Calculated properties

Sc2SnS4 (space group P4/mmm, no. 123), nitrogen on the sulfur site (next to 4 Sc and 2 Sn), dopant: N, 12.5% by DFT-PBEsol => density of states N(E) averaged over approximately EF ± 0.4 eV 0.268 states/eV per atom
WMo3Se7Te (space group Pm, no. 6), neutral molybdenum monovacancy (next to 6 Se), 24-site supercell, all Δμ = 0 relative to the elemental phases by DFT (LDA) (remark: doubtful: it includes the strain energy of another functional's geometry) => formation enthalpy 5.09 eV
Sr2Zn2Sb2O (space group P63/mmc, no. 194), neutral oxygen monovacancy, 42-site supercell, all Δμ = 0 relative to the elemental phases by DFT (LDA) (remark: doubtful: it includes the strain energy of another functional's geometry) => formation enthalpy 4.33 eV
Zn2SnSe4 (space group I-42m), Sb substituting for Sn, 1 in 5 by vdW-DF2 => total spin magnetic moment of the cell 0.924 μ_B, largest atomic spin magnetic moment 0.110 μ_B